Calculated properties

At the HSE06 on r2SCAN geometries level, a Zn atom (bonded to 4 O at 1.92 to 2.07 Å) in a-InGaZnO4 (low density, 5.24 g/cc) (defect-free, melt-quenched sample 5) (remark: such values missed their lab check; a learned potential made the glass) shows a C_Q (e²qQ/h) of ⁶⁷Zn of -16.2 MHz.